First-principles data

[DFT (PBEsol)] Nb8Ir (space group I4/mmm): energy of formation = -0.18 eV per atom
[SCAN] Be2Zn3CdSe2Te4 (space group C2) (remark: doubtful: it includes the strain energy of another functional's geometry): energy of formation = -0.52 eV per atom
[BEEF-vdW] Hf₄AgN₂S (space group P6̄m2, hexagonal): energy of formation = -1.15 eV per atom
[r2SCAN+rVV10] YNi₂B₂ (space group C2/c, monoclinic): energy of formation = -0.60 eV per atom
[r2SCAN meta-GGA] Ba₂HfPtO₆ (space group Fm3̄m, cubic): energy of formation = -2.76 eV per atom
[r2SCAN meta-GGA] WTiC2 (space group Amm2): energy of formation = -0.25 eV per atom
[DFT (PBEsol)] Al₄N₂PSb (space group Pm, monoclinic): energy of formation = -0.61 eV per atom
[r2SCAN+rVV10] RuRhGa2 (space group P4/mmm): energy of formation = -0.60 eV per atom